DFT results

bare (0001) surface of α-Al2O3, surface Al atom (bonded to 3 O and H; 0.3 Å above the adsorbate-free surface's top heavy atom) beside intact adsorbed SiHMe3, coverage 0.73 per nm² | PBEsol ΔSCF on r2SCAN+rVV10 geometries (remark: its lab check passed, but had no case like this; at best metastable, as a reacted form is lower) | core-level Al 2p3/2 binding-energy shift (relative to the substrate's own line): -0.05 eV
bare, unpassivated (10-10) AlN, surface Al atom (bonded to 3 N, and to C of the adsorbate; 0.1 Å below the adsorbate-free surface's top heavy atom) beside reacted SiMe4 (split into C3H9Si (on Al and N) and CH3 (on Al)), coverage 1.08 per nm² | r2SCAN ΔSCF on r2SCAN+rVV10 geometries (remark: its lab check passed, but had no case like this; other products may be lower) | core-level Al 2p3/2 binding-energy shift (relative to the substrate's own line): 0.70 eV | initial-state part of the Al 2p3/2 shift (relative to the substrate's own line): 0.54 eV | final-state (screening) part of the Al 2p3/2 shift (relative to the substrate's own line): 0.16 eV
α-quartz SiO2(0001) with 9.7 geminal silanols per nm², Al atom (bonded to 3 C, and to O of the surface) of intact adsorbed AlMe3, coverage 0.70 per nm² | r2SCAN ΔSCF on r2SCAN+rVV10 geometries (remark: not checked against measurements) | core-level Al 2p3/2 binding-energy shift (relative to Al bonded to 3 C in gaseous AlMe3): -1.44 eV | initial-state part of the Al 2p3/2 shift (relative to Al bonded to 3 C in gaseous AlMe3): -0.52 eV | final-state (screening) part of the Al 2p3/2 shift (relative to Al bonded to 3 C in gaseous AlMe3): -0.92 eV
bare RuAl(110), surface Al atom (bonded to 6 Ru and 4 Al, and to Cl of the adsorbate; 0.1 Å below the adsorbate-free surface's top heavy atom; one of 2 alike) beside reacted InCl3 (split into ClIn (on Ru) and 2 × Cl (on Al and Ru)), coverage 1.00 per nm² | PBEsol ΔSCF on r2SCAN+rVV10 geometries (remark: its lab check passed, but had no case like this; other products may be lower) | core-level Al 2p3/2 binding-energy shift (relative to the substrate's own line): 0.64 eV